{"formula": "AuCu3-type ScIn3", "sg": "Pm-3m", "xc": "TPSS", "theoretical energy band gap [eV]": 0.0}
{"formula": "3R-AlCuO2", "xc": "DFT (LDA)", "theoretical energy band gap [eV]": 2.0}